Simulation summary

alpha-quartz SiO₂, complex of a B-for-Si substitution and a C-for-O substitution (B_Si–C_O), charge -1, spin 1, about C1 symmetry, nucleus: O with 1 B at 1.47 Å and 1 Si at 1.58 Å, 2.53 Å from the atom with the most spin by HSE06 -> ¹⁷O HFC principal value A_ii (lowest in magnitude) -0.26 MHz, ¹⁷O HFC principal value A_ii (second largest in magnitude) -1.01 MHz, largest-magnitude principal value of the ¹⁷O hyperfine tensor -6.76 MHz, core-polarisation term of the isotropic ¹⁷O HFCC 1.75 MHz